Calculated properties

formula  space group  case  method  remark  surface energy [J/m2]  expt.
Al3NiSc3Si2(10-10) surface  P-62m  thickness t = 5.7 Å  DFT-r2SCAN  -  1.5  -
UMoC2  Pnma  (001) surface, 11.0 Å film  LDA (VWN)  doubtful: it includes the strain energy of another functional's geometry  3.4  -
NiPS(100) surface  P21/c  thickness t = 11.0 Å  HISS  doubtful: it includes the strain energy of another functional's geometry  0.2  -
N4Ti4V(001) surface  I4/m  thickness t = 8.4 Å  DFT-r2SCAN  -  1.7  -
AlNaSe2(001) surface  C2/m  thickness t = 11.3 Å  HISS  doubtful: it includes the strain energy of another functional's geometry  0.5  -
BaSrCdAs2  Cmc21  (110) surface, 8.7 Å film  r2SCAN+D4  -  0.9  -
Ge3S2Se3Sn2(010) surface  Cm  thickness t = 7.9 Å  TM  doubtful: it includes the strain energy of another functional's geometry  0.3  -
B1 indium arsenide(001) surface  -  thickness t = 11.3 Å  WC  doubtful: it includes the strain energy of another functional's geometry  0.4  InAs (F-43m): surface energy = 0.43 J/m² (single crystal, (110) face, indentation)
Cu5Ni6Ta(001) surface  P2/m  thickness t = 6.1 Å  DFT-HSE06  doubtful: it includes the strain energy of another functional's geometry  1.6  -
Mg5NiZn4  P4/mmm  (110) surface, 9.0 Å film  WC  doubtful: it includes the strain energy of another functional's geometry  1.1  -
rutile (titanium dioxide)  -  (001) slab, thickness t = 4.4 Å  DFT-PBEsol  -  2.1  TiO2 (rutile, P42/mnm): mean surface energy = 2.2 J/m² (calorimetry)
PdPtAs4  P21/c  (001) surface, 6.0 Å film  DFT-PBEsol  -  1.0  -